Calculated properties

- OsRuAs4 (No. 10), +0.75% uniaxial strain parallel to [001]: HSE (remark: doubtful: the step to a band edge, which was taken from another method's bands, may not hold here) calculated energy band gap 1.20 eV
- zinc blende niobium mononitride (No. 216): revTPSS calculated energy band gap 0.00 eV; vs observed: NbN (δ, cubic, Fm-3m): band gap = 0 eV (a metal, no gap)
- Ge2SbAsTe5 (No. 156), -1.6% uniaxial strain parallel to [1-100]: rev-vdW-DF2 (remark: doubtful: the gap is so narrow that the bands may be crossed or inverted) calculated energy band gap 0.14 eV
- AgNbN2 (No. 166), lattice fixed to that of NaNbN2: r²SCAN calculated energy band gap 0.75 eV
- Hf5SiN8 (R-3m): HSE06@PBE calculated energy band gap 2.18 eV
- Cu2NiSn (No. 6), +1.5% shear, axes [001] and [010]: rSCAN calculated energy band gap 0.00 eV
- Ti2CO2 (I-4m2), at 3 GPa: GW (G0W0 from PBE) calculated energy band gap 1.56 eV
- rock-salt PbTe (Fm-3m): HSE calculated energy band gap 1.10 eV; vs observed: band gap = 0.32 eV (rock salt, 300 K)